Within HSE06 ΔSCF on r2SCAN+rVV10 geometries, a C atom (in C2H4O; bonded to 3 H and C) of reacted MeCHO (turned into C3H7O (with CH3 from the slab, on Si)) on trimethylsilylated α-cristobalite SiO2(101) (2.4 OSiMe3/nm², 2.4 OH/nm²) (surface concentration Γ = 0.61 nm⁻²) (remark: not checked against measurements; one of several forms of this termination; other products may be lower) is found to have a core-level C 1s binding-energy shift (relative to C bonded to 3 H and C in gaseous MeCHO) of -1.55 eV.